Calculations on gray As [R-3m] with HSE12s yield a density of states within about 0.2 eV of the Fermi level of 0.058 states/eV per atom.
With HISS, we obtain for Fe$_2$Co$_3$PtNi$_2$ [Cmmm, No. 65] a density of states within about 0.2 eV of the Fermi level of 0.287 states/eV per atom, a spin polarisation near the Fermi level of -48.19 % and a largest spin moment on one atom of 3.323 μB.
With r2SCAN, we obtain for FeCo$_8$ [I4/mmm, No. 139] (uniaxially strained by +2% along [110]) a density of states within about 0.2 eV of the Fermi level of 0.676 states/eV per atom, a spin polarisation near the Fermi level of -62.55 % and a largest spin moment on one atom of 2.882 μB.
With rVV10+SOC, we obtain for NaUO$_4$ [R-3m, No. 166] a density of states within about 0.2 eV of the Fermi level of 0.295 states/eV per atom.